First-principles data

Sc6PdGe2 in P-62m, No. 189
functional: r2SCAN meta-GGA
mean Bader effective charge Q_B of Sc: 1.34 e
mean Bader effective charge Q_B of Pd: -3.21 e
mean Bader effective charge Q_B of Ge: -2.42 e